First-principles data

With r2SCAN meta-GGA, we obtain for Y3CTe [Cmcm, #63] a density of states within about 0.4 eV of the Fermi level of 0.694 states/eV per atom.

With PET-OMat-S (machine-learned potential), we obtain for a neutral Ga-on-P antisite (site 1 of 4) in Ga5Al2P4Sb3 [Cm] (42-atom cell, from the pure elements) a defect formation energy of 1.9 eV.

Calculations on Ru5Pt2(010) surface [Immm, #71] (slab thickness = 5.7 Å) with HSE06 hybrid DFT yield a work function of 5.0 eV.

With r2SCAN+rVV10, we obtain for Ca3Ag3As2Sb(10-10) surface [P-62m, #189] (slab thickness = 6.2 Å) a theoretical band gap of 0.0 eV.

Calculations on MgY2Sc(110) surface [P4/mmm, #123] (slab thickness = 9.9 Å) with PET-MAD-S 1.6 (machine-learned potential) yield a surface energy of 1.0 J/m².

Calculations on K2CdCl4(100) surface [C2/m, #12] (slab thickness = 5.7 Å) with r2SCAN meta-GGA yield a surface energy of 0.3 J/m².

With MACE-MPA-0 (machine-learned potential), we obtain for LaBiO3 [Pnma, #62] a bulk modulus of 85 GPa.

Calculations on Y3PdAg2(110) surface [P4/mmm, #123] (slab thickness = 7.5 Å) with optB88-vdW yield a density of states within about 0.2 eV of the Fermi level of 0.896 states/eV per atom.